Computed values

cinnabar-type HgO, Zn(Hg), sublattice concentration 1/12; HSE06+D3; length of lattice vector c 8.763 Å; average distance from the dopant site to its 2 nearest neighbors 1.915 Å; ΔV/V (per-atom volumes) -3.433 %
hexagonal Laves phase YbOs2, Ta(Yb), sublattice concentration 1/12; r2SCAN (remark: doubtful); length of lattice vector c 8.714 Å
tetragonal SnSTe (I41md, tetragonal), As(Te), sublattice concentration 1/8; PBEsol; length of lattice vector c 10.31 Å; average distance from the dopant site to its 4 nearest neighbors 2.775 Å; ΔV/V (per-atom volumes) 0.151 %
hexagonal Mg4In3 (P63/m, hexagonal), Si(In), Si doping level: 16.7%; r2SCAN; length of lattice vector c 5.160 Å; average distance from the dopant site to its 12 nearest neighbors 3.175 Å; ΔV/V (per-atom volumes) -2.336 %
tetragonal LaSi2TaO8 (I-4, tetragonal), N(O) (site 2 of 2), sublattice concentration 1/32; HSE06 (remark: doubtful: the cells may differ in a second way, such as a distortion that only some of them made, so their differences needn't come from the stated change); length of lattice vector c 11.82 Å; ΔV/V (per-atom volumes) 4.848 %
trigonal YCu3P2 (P-3m1, trigonal), Zn(Cu) (7-fold site), Zn doping level: 16.7%; PBEsol (remark: doubtful); length of lattice vector c 6.575 Å
CsCdAs3O6 (R3), F substituting for O (next to 1 As), 8.33% F; PBEsol; length of lattice vector c 7.858 Å; average distance from the impurity site to its closest neighbour 1.814 Å; ΔV/V (per-atom volumes) 8.458 %
trigonal Mo2S2SeTe (P3m1, trigonal), Bi(Se), sublattice concentration 1/4; r2SCAN+D3(BJ) (remark: doubtful: two programs disagree under rev-vdW-DF2); length of lattice vector c 12.82 Å
AgAlTe2 (I-42d), Sn substituting for Te, 1 in 16; r2SCAN; length of lattice vector c 12.08 Å; average distance from the dopant site to its 4 nearest neighbors 2.675 Å; ΔV/V (per-atom volumes) -0.572 %
orthorhombic GeO2 (Ima2, orthorhombic), Sn(Ge), Sn doping level: 25%; HSE06; length of lattice vector c 5.260 Å; average distance from the dopant site to its 4 nearest neighbors 1.931 Å; ΔV/V (per-atom volumes) 7.638 %
Sr2Pt4Ga3Si (C222); r2SCAN; length of lattice vector c 9.996 Å
Pt2Si (P31m), Ca substituting for Pt (4-fold site), 1 in 18; PBEsol; length of lattice vector c 3.748 Å; average distance from the dopant site to its 4 nearest neighbors 3.058 Å; ΔV/V (per-atom volumes) 6.101 %
scheelite-type LuVO4, Ag(V), sublattice concentration 1/4; r2SCAN; length of lattice vector c 10.81 Å; average distance from the dopant site to its 4 nearest neighbors 1.966 Å; ΔV/V (per-atom volumes) 0.474 %
CdBi2PbO6 (R3), F substituting for O (site 1 of 2), 1 in 24; HSE06 (remark: doubtful: the cells may differ in a second way, such as a distortion that only some of them made, so their differences needn't come from the stated change); length of lattice vector c 15.35 Å; ΔV/V (per-atom volumes) 3.721 %
trigonal Ge3SSe5 (P31m, trigonal); r2SCAN+D3(BJ) (remark: doubtful: two programs disagree under rev-vdW-DF2); length of lattice vector c 6.090 Å
rhombohedral Sc8C4N (R-3m, rhombohedral), Si(C) (site 2 of 2), Si doping level: 25%; r2SCAN; length of lattice vector c 16.44 Å; average distance from the dopant site to its 6 nearest neighbors 2.512 Å; ΔV/V (per-atom volumes) 8.033 %
FrRhF6 (R-3), Cl substituting for F, 1 in 18; r2SCAN; length of lattice vector c 8.173 Å; average distance from the impurity site to its closest neighbour 2.231 Å; ΔV/V (per-atom volumes) 3.770 %
tetragonal Cs2AgF5 (P4/mmm, tetragonal), Ba(Cs), Ba doping level: 25%; r2SCAN; length of lattice vector c 4.304 Å; average distance from the dopant site to its 10 nearest neighbors 2.868 Å; ΔV/V (per-atom volumes) -3.908 %
tetragonal scheelite BiVO4, Y(V), Y doping level: 12.5%; HSE06; length of lattice vector c 11.84 Å; average distance from the dopant site to its 4 nearest neighbors 2.195 Å; ΔV/V (per-atom volumes) 4.338 %
trigonal Pd2Si (P31m, trigonal), Sb(Pd) (4-fold site), sublattice concentration 1/18; r2SCAN; length of lattice vector c 3.434 Å; average distance from the dopant site to its 4 nearest neighbors 2.730 Å; ΔV/V (per-atom volumes) 4.662 %
keatite (SiO2) (P43212), Ir substituting for Si (site 1 of 2), 1 in 12; HSE06 (remark: doubtful: two programs disagree under PBEsol); length of lattice vector c 9.083 Å
monoclinic ordered KI0.5Br1.5 (C2/m, monoclinic); PBEsol (remark: doubtful); length of lattice vector c 12.47 Å; lattice parameter β (conventional cell) 110.2 deg
monoclinic In4AlAsSb4 (Cm, monoclinic); r2SCAN; length of lattice vector c 18.61 Å; theoretical density 5.325 g/cc; average nearest-neighbor distance ⟨dNN⟩ 2.719 Å; mean bond length at the In site for 4-fold coordination 2.796 Å
orthorhombic Cu5Hg2Ga (Fmmm, orthorhombic); r2SCAN; length of lattice vector c 12.63 Å; theoretical density 11.53 g/cc; average nearest-neighbor distance ⟨dNN⟩ 2.567 Å; mean bond length at the Ga site for 8-fold coordination 2.506 Å